Calculated properties

Pb8S5SeTe2 (P2/m), neutral Pb-on-S antisite (site 3 of 3), 32-atom cell, from the pure elements / PET-OMAD-S (machine-learned potential) / ΔEf: 2.3 eV
TiNbO4, (110) film, about 7 Å thick ({100} on the underlying tetragonal axes) / PBEsol+DMFT / long-time d-shell moment in the paramagnet (maximum over sites): 0.270 Bohr magnetons / highest instantaneous on-site magnetic moment of the d electrons: 1.443 Bohr magnetons / m*/m_band: 1.184
LaFe2Si (#160), neutral silicon-on-iron antisite defect (Si_Fe) (site 1 of 2), supercell of 32 atoms / r2SCAN+rVV10 / density of states within about 0.4 eV of the Fermi energy: 0.720 states/eV per atom / degree of spin polarisation around EF: -25.59 % / highest spin magnetic moment among all atomic sites: 2.567 Bohr magnetons
V4NiGa (#65), (010)-oriented surface, 12.4 Å thick / r2SCAN / work function φ: 5.2 eV
tetragonal SrHfO3 (I4/mcm) / DD-r2SCANH / theoretical maximum gap around the Fermi energy: 6.826 eV / theoretical electronic gap between occupied and empty levels: 6.826 eV [lab value: SrHfO3 (cubic perovskite, Pm-3m): band gap = 6.1 eV]
ZrTi6Sb6 (#191), (10-11)-oriented surface, 12.9 Å thick / PBEsol / work function φ: 4.1 eV
Cu2InGaSe2Te2 (#5), (100)-oriented surface, 8.8 Å thick / HISS+SOC / electron affinity (EA): 3.5 eV
ordered Hf0.5Zr0.5Si (#123), (110)-oriented surface, 13.3 Å thick / r2SCAN / average nearest-neighbor distance: 2.653 angstrom / film thickness t from the outermost nuclear positions: 11.12 angstrom / min. internuclear distance: 2.591 angstrom